Computed values

HSE12 run on tetragonal Ag₂CdSiS₄ [No. 121], (100) face, film thickness 13.8 Å finished: ionization energy = 6.90 eV
MACE-MPA-0 (machine-learned potential) run on monoclinic MgPb₄Se₅ [No. 12] finished: formation energy = -0.68 eV per atom
HISS run on MnTeMoO₆, neutral Mn vacancy (VMn) in a sheet, 36-site supercell (remark: doubtful) finished: ionization energy = 8.33 eV
TASK run on Y₃NiIn₅, (101̄0)-oriented film, thickness ≈ 13 Å, indices referred to the ordered cell, Tl substituted for the outermost In (remark: doubtful: the run may have ended in a false, metastable or unconverged electronic or spin state) finished: work function = 3.22 eV
r2SCAN+rVV10 run on Cr2Mn [P-3m1], (10-10) surface, 10.2 Å film finished: work function = 4.36 eV
PET-OMat-S (machine-learned potential) run on cubic BeCd₃S₄ [No. 215], As-for-S substitution (AsS), on 1 of 16 sublattice sites finished: substitution energy = 2.09 eV
PBEsol+D3 run on Li4OBrCl [Cmcm] finished: electron effective mass = 0.44 electron masses
DFT-LDA run on rhombohedral PtNi₃ [No. 166], (112̄0) face, film thickness 3.9 Å finished: magnetic moment = 0.66 μB per atom
r2SCAN meta-GGA run on trigonal Pt₂In₃ [No. 164], Au-for-Pt substitution (AuPt), on 1 of 18 sublattice sites finished: density of states within about 0.4 eV of the Fermi level = 0.213 states/eV per atom
DFT-LDA run on trigonal TaPt₂Se₆ [No. 164], Nb-for-Ta substitution (NbTa), on 1 of 4 sublattice sites finished: density of states within about 0.4 eV of the Fermi level = 0.297 states/eV per atom
r2SCAN meta-GGA run on trigonal W₃VS₅Se₃ [No. 156] finished: density of states within about 0.4 eV of the Fermi level = 0.107 states/eV per atom, spin polarisation near the Fermi level = -39.76 %, largest spin moment on one atom = 0.959 μB
SevenNet-l3i5 (machine-learned potential) run on cubic ordered Nb₃Se₀.₇₅S₀.₂₅ [No. 202] finished: shear modulus (Hill average) = 57.24 GPa, Young's modulus (Hill average) = 156.2 GPa, highest zone-centre vibration of the computed cell = 239.5 cm⁻¹, energy of mixing from Nb3S and Nb3Se in the Pm-3n structure = -1.575 meV/atom, Poisson's ratio (Hill average) = 0.365, longitudinal speed of sound in a polycrystal = 5.623 km/s
DFT (PBEsol) run on LaGa2Ge2 [P-3m1], (11-20) surface, 8.8 Å film finished: density of states within about 0.2 eV of the Fermi level = 0.544 states/eV per atom
HISS run on orthorhombic VAl₂ [No. 70], Ge-for-Al substitution (Ge(Al)) (next to 8 Al and 4 V), on 1 of 32 sublattice sites (remark: doubtful: the cell isn't fully relaxed) finished: density of states within about 0.4 eV of the Fermi level = 0.265 states/eV per atom
HSE06 hybrid DFT run on monoclinic Na₃VBr₆ [No. 5], (100) face, film thickness 13.4 Å finished: computed band gap = 2.13 eV
r2SCAN meta-GGA run on tetragonal SrAu₂Sn₂ [No. 129], (100) face, film thickness 9.3 Å finished: mean distance to the nearest neighbour = 2.861 Å, distance between the film's outermost nuclei = 7.988 Å, shortest distance between two atoms = 2.718 Å